Computed values

r2SCAN run on Sr2ThIr8PbGe2Si6 (P4/mmm) finished: density = 11.46 g/cm³, energy above competing phases = 77 meV/atom, cohesive energy = 6.04 eV/atom, states at Fermi level = 0.34 per eV per atom